r2SCAN meta-GGA predicts that Ti3AlB (Pm-3m, cubic) (with the lattice vectors of Ti3AlC) has a density of states N(E) averaged over approximately EF ± 0.2 eV of 0.512 states/eV per atom, a ħω_p (directional average) of 3.572 eV and a ρ0λ averaged over transport directions of 14.24 10⁻¹⁶ Ω m².
PW91 predicts that Al3NSb2 (I-4m2) has a formation energy from the elements of -0.18 eV atom⁻¹.